| Compound | Space group | System | Method | Remark | Result |
|---|---|---|---|---|---|
| single Bi atom on freestanding 1T-PtS2 monolayer with one S vacancy in the top S layer | - | - | RPBE on r²SCAN+rVV10 geometries | the same calculation in r2SCAN+rVV10 missed its lab check; may not be converged | −ΔE_ads at the most stable site, relative to the free atom 2.16 eV; transition-state energy for penetration relative to the free atom 0.53 eV; energy of the most strongly bound site measured from the adatom state on the pristine sheet -2.09 eV; ΔETS for passing through the sheet (ref. adatom on pristine sheet) 0.61 eV |
| one Pd atom on free-standing graphene with a hexavacancy (one ring removed) | - | - | HSE06+rVV10 on r²SCAN+rVV10 geometries | the same calculation in r2SCAN+rVV10 missed its lab check | −ΔE_ads at the most stable site, relative to the free atom 5.97 eV; energy of the most strongly bound site measured from the adatom state on the pristine sheet -4.78 eV |
| lone magnesium (Mg) atom on free-standing monolayer h-BN with a six-atom vacancy cluster forming one ring | - | - | RPBE on r²SCAN+rVV10 geometries | the same calculation in r2SCAN+rVV10 missed its lab check | −ΔE_ads at the most stable site, relative to the free atom 3.25 eV; energy of the most strongly bound site measured from the adatom state on the pristine sheet -3.30 eV |
| one Y atom on free-standing monolayer 1H-WS2 with two S vacancies, one in each face and as close as they can be | - | - | r²SCAN+rVV10 | this method missed its lab check | −ΔE_ads at the most stable site, relative to the free atom 4.94 eV; transition-state energy for penetration relative to the free atom 1.10 eV; energy at the most stable site relative to bulk Y -0.61 eV; transition-state energy for passing through the sheet, relative to bulk Y 5.43 eV; energy of the most strongly bound site measured from the adatom state on the pristine sheet -2.97 eV; ΔETS for passing through the sheet (ref. adatom on pristine sheet) 3.08 eV |
| single Cr atom on freestanding 1H-NbS2 monolayer with an S divacancy formed by removing the top and bottom S atoms of one column | - | - | r²SCAN+rVV10 on rev-vdW-DF2 geometries | this method missed its lab check; noisy, as this method makes the sheet falsely magnetic; a lower state that displaces an atom of the sheet isn't counted | −ΔE_ads at the most stable site, relative to the free atom 3.24 eV; energy of the most strongly bound site measured from the adatom state on the pristine sheet 0.17 eV |
| single Sb adatom on a free-standing pristine InSe monolayer | - | - | RPBE on r²SCAN+rVV10 geometries | the same calculation in r2SCAN+rVV10 missed its lab check | −ΔE_ads at the most stable site, relative to the free atom -0.09 eV; transition-state energy for penetration relative to the free atom 1.50 eV |
| Mo | #229 | pair of Al atoms, each substituting for Mo,, 108-site cell, d_pair = 3.15 Å, site-to-site distance 3.15 Å, 4 host neighbors in common | RPBE on rescaled r²SCAN geometries | the same calculation in r2SCAN missed its lab check on indium's pairs in Cu and Ag | binding energy (positive for attraction) -0.204 eV |
| single Mo atom on freestanding 1T-PtSe2 monolayer with one Se vacancy in the top Se layer | - | - | r²SCAN+rVV10 | this method missed its lab check; a lower state that displaces an atom of the sheet isn't counted | −ΔE_ads at the most stable site, relative to the free atom 4.21 eV; energy at the most stable site relative to bulk Mo 1.78 eV; energy of the most strongly bound site measured from the adatom state on the pristine sheet -2.60 eV |
| single K atom on free-standing monolayer 1H-WSe2 with a V_WSe3 vacancy complex (one W and three neighbouring Se, cut from the upper face) | - | - | HSE06+rVV10 on r²SCAN+rVV10 geometries | the same calculation in r2SCAN+rVV10 missed its lab check | −ΔE_ads at the most stable site, relative to the free atom 2.68 eV; transition-state energy for penetration relative to the free atom -0.24 eV; energy of the most strongly bound site measured from the adatom state on the pristine sheet -1.54 eV; ΔETS for passing through the sheet (ref. adatom on pristine sheet) 0.91 eV |
| one Pd atom on free-standing monolayer 1H-MoS2 with two neighbouring empty S columns | - | - | HSE06+rVV10 on r²SCAN+rVV10 geometries | the same calculation in r2SCAN+rVV10 missed its lab check | −ΔE_ads at the most stable site, relative to the free atom 4.00 eV; transition-state energy for penetration relative to the free atom -1.49 eV; energy of the most strongly bound site measured from the adatom state on the pristine sheet -1.84 eV; ΔETS for passing through the sheet (ref. adatom on pristine sheet) 0.67 eV |
| one Li atom on free-standing monolayer 1T-SnS2 with one S vacancy in the upper face | - | - | HSE06+rVV10 on r²SCAN+rVV10 geometries | the same calculation in r2SCAN+rVV10 missed its lab check | −ΔE_ads at the most stable site, relative to the free atom 3.18 eV; transition-state energy for penetration relative to the free atom -1.06 eV; energy of the most strongly bound site measured from the adatom state on the pristine sheet -0.54 eV; ΔETS for passing through the sheet (ref. adatom on pristine sheet) 1.58 eV |
| one titanium atom on free-standing graphene with a six-atom hole (one ring) whose 6 rim atoms are replaced by nitrogen | - | - | rev-vdW-DF2 on r²SCAN+rVV10 geometries | the same calculation in r2SCAN+rVV10 missed its lab check | −ΔE_ads at the most stable site, relative to the free atom 6.81 eV; energy of the most strongly bound site measured from the adatom state on the pristine sheet -5.05 eV |
| Ag | Fm-3m | In-Pd pair (In on Ag's site and Pd on Ag's site), 108-site supercell | PBEsol on rescaled r²SCAN geometries | the same calculation in r2SCAN missed its lab check on indium's pairs in Cu and Ag | binding energy Eb in the most energetically favorable arrangement identified (positive values indicate attraction) 0.111 eV |
| one Al atom on free-standing monolayer 1H-WS2 with one S vacancy in the upper face | - | - | RPBE on r²SCAN+rVV10 geometries | the same calculation in r2SCAN+rVV10 missed its lab check | −ΔE_ads at the most stable site, relative to the free atom 1.73 eV; transition-state energy for penetration relative to the free atom 3.25 eV; energy of the most strongly bound site measured from the adatom state on the pristine sheet -1.22 eV; ΔETS for passing through the sheet (ref. adatom on pristine sheet) 3.75 eV |
| one Cu atom on a free-standing trigonal-prismatic (1H) MoSe2 monolayer with two adjacent Se top-bottom pairs missing | - | - | RPBE on r²SCAN+rVV10 geometries | the same calculation in r2SCAN+rVV10 missed its lab check | −ΔE_ads at the most stable site, relative to the free atom 2.40 eV; transition-state energy for penetration relative to the free atom -1.06 eV; energy of the most strongly bound site measured from the adatom state on the pristine sheet -1.72 eV; ΔETS for passing through the sheet (ref. adatom on pristine sheet) -0.39 eV |
| Cr adatom on free-standing single-layer 1H-MoS2 containing three empty S columns about one ring | - | - | RPBE on r²SCAN+rVV10 geometries | the same calculation in r2SCAN+rVV10 missed its lab check | −ΔE_ads at the most stable site, relative to the free atom 2.93 eV; transition-state energy for penetration relative to the free atom -1.64 eV; energy of the most strongly bound site measured from the adatom state on the pristine sheet -2.10 eV; ΔETS for passing through the sheet (ref. adatom on pristine sheet) -0.81 eV |
| one Ir atom on free-standing graphene with a six-atom hole (one ring) whose 6 rim atoms are replaced by N | - | - | RPBE on r²SCAN+rVV10 geometries | the same calculation in r2SCAN+rVV10 missed its lab check | −ΔE_ads at the most stable site, relative to the free atom 4.43 eV; energy of the most strongly bound site measured from the adatom state on the pristine sheet -3.78 eV |
| CuAl2 | I4/mcm | Mo-O pair (Mo on Al's site and interstitial O), θ phase structure, 96-site supercell | RPBE on rescaled r²SCAN geometries | not checked against measurements; the interaction reaches far, so further shells and periodic images may matter | binding energy Eb in the most energetically favorable arrangement identified (positive values indicate attraction) 0.218 eV |
| lone Zn adatom on a suspended 1H-MoS2 sheet, one layer thick, with a 21.8° tilt boundary of pentagons and heptagons with S-S bonds | - | - | HSE06+rVV10 on r²SCAN+rVV10 geometries | the same calculation in r2SCAN+rVV10 missed its lab check | −ΔE_ads at the most stable site, relative to the free atom 1.06 eV; energy of the most strongly bound site measured from the adatom state on the pristine sheet -0.85 eV |
| single Na adatom on free-standing pristine graphene | - | - | r²SCAN+rVV10 | this method missed its lab check; may not be converged | −ΔE_ads at the most stable site, relative to the free atom 0.92 eV; transition-state energy for penetration relative to the free atom 12.31 eV; energy at the most stable site relative to bulk Na 0.21 eV; transition-state energy for passing through the sheet, relative to bulk Na 13.44 eV |
| one Sc atom on a free-standing trigonal-prismatic (1H) WS2 monolayer with two adjacent S top-bottom pairs missing | - | - | r²SCAN+rVV10 | this method missed its lab check | −ΔE_ads at the most stable site, relative to the free atom 5.08 eV; transition-state energy for penetration relative to the free atom -2.04 eV; energy at the most stable site relative to bulk Sc -0.88 eV; transition-state energy for passing through the sheet, relative to bulk Sc 2.16 eV; energy of the most strongly bound site measured from the adatom state on the pristine sheet -3.21 eV; ΔETS for passing through the sheet (ref. adatom on pristine sheet) -0.17 eV |
| single Mn atom on free-standing graphene with a three-atom vacancy | - | - | RPBE on r²SCAN+rVV10 geometries | the same calculation in r2SCAN+rVV10 missed its lab check | −ΔE_ads at the most stable site, relative to the free atom 4.67 eV; energy of the most strongly bound site measured from the adatom state on the pristine sheet -4.90 eV |
| one In atom on free-standing monolayer h-BN with a four-atom hole (one B and its three neighbours) | - | - | RPBE on r²SCAN+rVV10 geometries | the same calculation in r2SCAN+rVV10 missed its lab check | −ΔE_ads at the most stable site, relative to the free atom 0.60 eV; transition-state energy for penetration relative to the free atom 2.71 eV; energy of the most strongly bound site measured from the adatom state on the pristine sheet -0.70 eV; ΔETS for passing through the sheet (ref. adatom on pristine sheet) 2.60 eV |
| single Cr atom on S-deficient freestanding monolayer GaS, one S atom removed from the top surface | - | - | r²SCAN+rVV10 | this method missed its lab check | −ΔE_ads at the most stable site, relative to the free atom 2.90 eV; transition-state energy for penetration relative to the free atom 0.36 eV; energy at the most stable site relative to bulk Cr 0.85 eV; transition-state energy for passing through the sheet, relative to bulk Cr 4.11 eV; energy of the most strongly bound site measured from the adatom state on the pristine sheet -2.07 eV; ΔETS for passing through the sheet (ref. adatom on pristine sheet) 1.19 eV |